DFT results

formula  space group  system  functional  remark  result
Ca4BiTe2I  I4/mmm  Si substitutional on Bi, 1 of 4 replaced  HSE06  -  net spin magnetic moment per cell 1 μB; maximum site-projected spin moment 0.452 μB
MnPd14Ga  P4/mmm  Zn substitutional on Pd (site 2 of 5), 1 of 28 replaced  HISS  doubtful  net spin magnetic moment per cell 15.87 μB
Cd2Zn3S2Se3  Imm2  In substitutional on Zn (next to 2 S and 2 Se), 1 of 9 replaced  PBEsol  doubtful: the moment doesn't fit the electron count, so bands are partly filled on this k-mesh  net spin magnetic moment per cell 0.733 μB; maximum site-projected spin moment 0.149 μB
NaLa2TaO6  R3  F substitutional on O (site 1 of 2), 1 of 24 replaced  PBEsol  -  net spin magnetic moment per cell 1 μB; maximum site-projected spin moment 0.242 μB
rutile SnO2  P42/mnm  Zn substituting for Sn, 1 in 8  PBEsol  doubtful: the moment doesn't fit the electron count, so bands are partly filled on this k-mesh  net spin magnetic moment per cell 1.018 μB; maximum site-projected spin moment 0.128 μB
Cd25Fe2S27  Imm2  near configuration  r2SCAN+rVV10  doubtful: the moment doesn't fit the electron count, so bands are partly filled on this k-mesh  net spin magnetic moment per cell 8.701 μB; maximum site-projected spin moment 3.691 μB
Y2Se2Te  Immm  Sb substituting for Te, 1 in 7  PBEsol  -  net spin magnetic moment per cell 1 μB; maximum site-projected spin moment 0.436 μB
C40 chromium disilicide  -  Br substitutional on Si, 1 of 18 replaced  PBEsol+SOC  doubtful: the moment doesn't fit the electron count, so bands are partly filled on this k-mesh  net spin magnetic moment per cell 1.149 μB; maximum site-projected spin moment 0.301 μB; largest single-atom μ_orb (magnitude) 0.002 μB
Sc3Ga2Al3N8  P3m1  neutral Ga vacancy (site 1 of 2), 64-atom cell  LDA  -  net spin magnetic moment per cell 2.977 μB; maximum site-projected spin moment 0.757 μB
InGaAl2N4  P-42c  Mg substitutional on In, 1 of 4 replaced  SOGGA  doubtful: the moment doesn't fit the electron count, so bands are partly filled on this k-mesh  net spin magnetic moment per cell 0.710 μB; maximum site-projected spin moment 0.100 μB
Sr2SnO4  P42/ncm  Ir substituting for Sr, 1 in 8  PBEsol+SOC  -  net spin magnetic moment per cell 0.963 μB; maximum site-projected spin moment 0.549 μB; largest single-atom μ_orb (magnitude) 0.117 μB
monoclinic Cu2SiS3  Cc  Cr substituting for Cu (site 1 of 2), 25% Cr  SCAN  -  net spin magnetic moment per cell 5 μB; maximum site-projected spin moment 4.142 μB
ScSnF5  C2/c  neutral F monovacancy (next to 1 Sc and 1 Sn), 28-atom host supercell  r2SCAN  -  net spin magnetic moment per cell 1 μB; maximum site-projected spin moment 0.302 μB
2H delafossite cuprous aluminate  -  Ag substitutional on Al, 1 of 8 replaced  r2SCAN  doubtful: the moment doesn't fit the electron count, so bands are partly filled on this k-mesh  net spin magnetic moment per cell 1.627 μB; maximum site-projected spin moment 0.563 μB
GaAl5P5As  P3m1  Ge substitutional on Al (site 4 of 5), 1 of 20 replaced  PBEsol  doubtful  net spin magnetic moment per cell 0.089 μB; maximum site-projected spin moment 0.012 μB
yavapaiite-type BaHfP2O8  -  As substitutional on O (site 3 of 3), 1 of 32 replaced  r2SCAN  -  net spin magnetic moment per cell 1 μB; maximum site-projected spin moment 0.359 μB
K2P3  Fddd  neutral P monovacancy (site 1 of 2), 40-atom host supercell  r2SCAN+D4  -  net spin magnetic moment per cell 1 μB; maximum site-projected spin moment 0.169 μB
FrRhF6  R-3  Cl substitutional on F, 1 of 18 replaced  r2SCAN  -  net spin magnetic moment per cell 6 μB; maximum site-projected spin moment 1.119 μB
Hf2ZrTiO8  Pm  N substituting for O (site 7 of 8), 6.25% N  PBEsol  -  net spin magnetic moment per cell 0.999 μB; maximum site-projected spin moment 0.389 μB
Al6C3N2  R-3m  Re substitutional on Al (next to 1 N), 1 of 24 replaced  mBEEF  doubtful  net spin magnetic moment per cell 0.428 μB; maximum site-projected spin moment 0.095 μB
Ga5AlN6  C222  neutral Ga monovacancy (site 2 of 3), 24-atom host supercell  vdW-DF  doubtful: the moment doesn't fit the electron count, so bands are partly filled on this k-mesh  net spin magnetic moment per cell 0.883 μB; maximum site-projected spin moment 0.296 μB
MgBiO3  R3  Na substituting for Mg (site 2 of 2), 1 in 8  r2SCAN  -  net spin magnetic moment per cell 1 μB; maximum site-projected spin moment 0.179 μB
α-lithium nitride  -  O substitutional on N, 1 of 8 replaced  LAK  doubtful  net spin magnetic moment per cell 0.928 μB
Hf2Co12Si7  P-6  neutral Hf vacancy (18-fold site), 42-atom cell  optPBE-vdW  doubtful: the moment doesn't fit the electron count, so bands are partly filled on this k-mesh  net spin magnetic moment per cell 1.396 μB; maximum site-projected spin moment 0.171 μB
Mg3Cd2ZnTe6  P-4m2  Bi substitutional on Te (site 2 of 3), 1 of 24 replaced  SCAN+rVV10  doubtful  net spin magnetic moment per cell 1 μB; maximum site-projected spin moment 0.249 μB
K3InP2  C2/c  Te substitutional on P, 1 of 8 replaced  BEEF-vdW  doubtful  net spin magnetic moment per cell 0.067 μB; maximum site-projected spin moment 0.008 μB
epsilon-InSe  P-6m2  Rh substituting for In (site 2 of 2), 1 in 16  LDA  doubtful  net spin magnetic moment per cell 0.195 μB; maximum site-projected spin moment 0.105 μB
ordered GaAs0.8Sb0.2  I-4  neutral As self-interstitial, 40-atom host supercell  PBEsol  doubtful: the moment doesn't fit the electron count, so bands are partly filled on this k-mesh  net spin magnetic moment per cell 0.524 μB; maximum site-projected spin moment 0.091 μB
Ba3Fe2O5Te  P4/mmm  neutral Fe monovacancy, 33-atom host supercell  HSE06  not the ground state  net spin magnetic moment per cell 23.34 μB; maximum site-projected spin moment 4.028 μB
In4AlP2As3  Cm  neutral In monovacancy (site 1 of 4), 30-atom host supercell  r2SCAN  doubtful: the moment doesn't fit the electron count, so bands are partly filled on this k-mesh  net spin magnetic moment per cell 2.07 μB; maximum site-projected spin moment 0.352 μB
La3SiN3O2  Fmm2  P substitutional on O (14-fold site), 1 of 8 replaced  PBEsol  -  net spin magnetic moment per cell 0.999 μB; maximum site-projected spin moment 0.150 μB
AsOF  Pna21  Sn substitutional on As, 1 of 8 replaced  BEEF-vdW  -  net spin magnetic moment per cell 1 μB; maximum site-projected spin moment 0.363 μB